| Compound | Method | Remark | Formation energy [eV per atom] |
|---|---|---|---|
| melt-quenched amorphous As59S41 | r2SCAN+D3 | a learned potential made the glass | 0.000 |
| amorphous As39Ga9Se30.2Te21.8 | r2SCAN+D3 | a learned potential made the glass | -0.071 |
| amorphous Si63Y19Mg18 oxynitride with 36% N | r2SCAN | a learned potential made the glass | -2.374 |
| melt-quenched amorphous Ge17Sb18Te65 | r2SCAN+D3 | a learned potential made the glass | 0.015 |
| amorphous Ge18Si17Te65 | r2SCAN+D3 | a learned potential made the glass | 0.039 |
| melt-quenched amorphous Ge10As35Te19.2Se35.8 | r2SCAN+D3 | a learned potential made the glass | -0.005 |
| amorphous As58Se42 | r2SCAN+D3 | a learned potential made the glass | 0.026 |
| amorphous Si65Al29Ta6 oxide | r2SCAN | a learned potential made the glass | -2.949 |